Calculated properties

| Compound | Space group | Case | Theory | Remark | Density of states within about 0.4 eV of the Fermi level [states/eV per atom] |
|---|---|---|---|---|---|
| tetragonal CrWNb2C2 | P4mm, tetragonal | - | r2SCAN meta-GGA | - | 0.495 |
| CaRuBN | P4/nmm | - | DFT-LDA | - | 0.534 |
| monoclinic WNb3SeTe7 | Cm, monoclinic | As at the Se position (As_Se), 1 of 4 replaced | HSE06 hybrid DFT | doubtful: the cells may differ in a second way, such as a distortion that only some of them made, so their differences needn't come from the stated change | 0.486 |
| tetragonal SnCuPd | I4/mmm, tetragonal | - | r2SCAN meta-GGA | - | 0.353 |